DFT results

[r2SCAN] cubic iron monogermanide, dilute As solute: heat of solution of As = 0.13 eV, heat of solution of As at saturation = 0.28 eV, change of volume by one atom of As = 1.1 Å³, excess of the heat at saturation over that from the element = 0.15 eV
[r2SCAN] CoNiSi4 [P4/mmm], dilute As solute: heat of solution of As = 0.75 eV, heat of solution of As at saturation = 0.92 eV, change of volume by one atom of As = 3.7 Å³, excess of the heat at saturation over that from the element = 0.17 eV
[r2SCAN] Co2NiGe7 [I4/mmm], dilute As solute: heat of solution of As = 0.06 eV, heat of solution of As at saturation = 0.37 eV, change of volume by one atom of As = 1.8 Å³, excess of the heat at saturation over that from the element = 0.31 eV
[r2SCAN] ordered Sn0.5Ge0.5 [F-43m, #216], dilute As solute: heat of solution of As = 0.24 eV, heat of solution of As at saturation = 0.39 eV, change of volume by one atom of As = 9.2 Å³, excess of the heat at saturation over that from the element = 0.15 eV
[r2SCAN] NiCoSi2 [Pmn2_1, #31], dilute As solute: heat of solution of As = 0.27 eV, heat of solution of As at saturation = 0.43 eV, change of volume by one atom of As = 3.1 Å³, excess of the heat at saturation over that from the element = 0.17 eV
[r2SCAN] orthorhombic palladium monogermanide, dilute As solute: heat of solution of As = 0.17 eV, heat of solution of As at saturation = 0.33 eV, change of volume by one atom of As = 1.5 Å³, excess of the heat at saturation over that from the element = 0.15 eV
[r2SCAN] Co3CuGe4 [R3], dilute As solute: heat of solution of As = 0.44 eV, heat of solution of As at saturation = 0.75 eV, change of volume by one atom of As = 2.6 Å³, excess of the heat at saturation over that from the element = 0.31 eV